{"compound": "Ca2NiAu(001)", "space_group": "Amm2", "system": "without spin polarization", "method": "r2SCAN", "surface energy γ [J/m²]": 0.6}
{"compound": "ZnBeTe2(100)", "space_group": "Pmc2_1", "method": "r2SCAN", "surface energy γ [J/m²]": 0.3}